DFT results

Within HSE06 hybrid DFT, Pt6Cu2Zn in Fmmm is found to have a cell volume per atom of 14.3 Å^3/atom.
TaAs2 in C2/m was studied in PET-OMat-S (machine-learned potential), where its cell volume per atom equals 18.4 Å^3/atom.
CdPo in F-43m was studied in PET-MAD-S 1.6 (machine-learned potential), where its polycrystalline longitudinal elastic wave velocity v_l equals 2.709 km s⁻¹, its polycrystalline transverse sound velocity equals 1.248 km s⁻¹ and its Debye characteristic temperature from elastic data equals 124.5 K.
Within HSE06 hybrid DFT, Pb3Mg2S5 in I4/mmm (on the lattice of Pb3Cd2S5) is found to have a calculated E_gap of 1.29 eV.
Experimentally, Al2Se3 (defect wurtzite, P63mc) has a density of 3.91 g/cm³. Within r2SCAN meta-GGA, Al2Se3 in Pna21 is found to have a cell parameter a of 6.564 angstrom, a unit cell dimension b of 11.02 angstrom, a c lattice constant of 12.19 angstrom, a crystallographic density D_x of 4.384 g cm⁻³, a mean nearest-neighbour distance of 2.411 angstrom and a shortest Se–neighbor distance in the first coordination shell of 2.357 angstrom.
Within r2SCAN+SOC, ZrHf2Ge2 in P4/mbm is found to have a formation enthalpy of -0.79 eV atom⁻¹.
Within AM05, HfGeO4 in Pmmn (remark: doubtful: it includes the strain energy of another functional's geometry) is found to have a formation enthalpy of -2.34 eV atom⁻¹.
ZnRh4Zr2Sc in R-3m (-1.5% (11-20) biaxial strain) was studied in r2SCAN meta-GGA, where its c lattice constant equals 21.85 angstrom, its crystallographic density D_x equals 9.085 g cm⁻³, its mean nearest-neighbour distance equals 2.689 angstrom, its shortest Zn–neighbor distance in the first coordination shell equals 2.731 angstrom, its distance from Zn to its farthest first-shell neighbor equals 3.139 angstrom and its ε_zz (z normal to the (11-20) plane) equals 1.704 %.
Within DFT (PBEsol), Pd2Ru3Sc6 in Immm is found to have a bulk modulus of 125 GPa.
Al3B2Sb5 in I-4m2 was studied in SCAN, where its electron band mass equals 0.27 m₀.
In3Al4As4Bi3 in R3m (on the lattice of In3Al4As4Sb3) was studied in r2SCAN meta-GGA, where its mean nearest-neighbour distance equals 2.565 angstrom and its avg. NN distance at the Bi site (4 neighbors) equals 2.728 angstrom.
Within MS-B86bl, Zr5HfN5 in C2/m (remark: doubtful: it includes the strain energy of another functional's geometry) is found to have a formation enthalpy of -1.56 eV atom⁻¹.
Within r2SCAN meta-GGA, SnCdPb3Te5 in R3m (R3m atomic arrangement with 7% mixed pairs) (remark: doubtful) is found to have a total energy minus that of the R3m configuration in which 29% of pairs are unlike of 1.164 meV/atom.
Measurements on K2O (cubic, Fm-3m) find a formation enthalpy of -1.25 eV/atom. K2O in P4_2/mnm was studied in r2SCAN meta-GGA, where its formation enthalpy equals -1.12 eV atom⁻¹.
Within PET-MAD-S 1.6 (machine-learned potential), In8NAs7 in R3 (+4.5% shear strain between [1-100] and [0001]) is found to have a total energy per atom referenced to zero strain of 4.308 meV/atom and a shearing stress of 1.267 GPa.
Ta5WMo4 in P4/mmm was studied in AM05, where its N(E) within ~0.2 eV of E_F equals 0.731 states/eV per atom.
GeS2 in Fd-3m was studied in evGW0@PBEsol, where its calculated minimum direct band gap equals 1.363 eV.
Within PBEsol+SOC, Ti2NbO6 in P-31m is found to have a calculated E_gap of 0.00 eV.
Within SevenNet-0 (machine-learned potential), Ga2AgCuW4 in Pm (-1.5% (001) biaxial strain) (remark: doubtful: it relaxed to a cell whose proportions differ from the given one's by over 8%) is found to have a cell volume per atom of 15.5 Å^3/atom.
Within MACE-MPA-0 (machine-learned potential), Al4Ni2Fe in I4/mmm is found to have an elastic stiffness constant C44 of 102.6 GPa, a Poisson's ratio (Voigt–Reuss–Hill average) of 0.263, a polycrystalline longitudinal elastic wave velocity v_l of 6.974 km s⁻¹, a polycrystalline transverse sound velocity of 3.956 km s⁻¹ and a Debye characteristic temperature from elastic data of 553.2 K.
Ga2Ru4MnMg in P4/mmm (at 7.5 GPa) was studied in PET-OMat-S (machine-learned potential), where its cell volume per atom equals 13.4 Å^3/atom.
BaSrMg2In6 in C222 (-3% biaxial strain in the (001) plane) was studied in HSE06 hybrid DFT, where its calculated E_gap equals 0.00 eV.
Within r2SCAN meta-GGA, GaNiZr4N2 in P-6m2 (+0.75% (0001) biaxial strain) is found to have a cell volume per atom of 15.6 Å^3/atom.
Within r2SCAN meta-GGA, thortveitite-type Mg2As2O7 (+2% [010] uniaxial strain, lateral dimensions fixed) is found to have a strong-absorption onset (α = 10 μm⁻¹) of 5.368 eV, a reflectivity at 589 nm of 7.746 %, a n(589 nm) of 1.771, an optical constant k at λ = 589 nm of 0.000, a n(193 nm) of 1.996 and an optical constant k at λ = 193 nm of 0.417.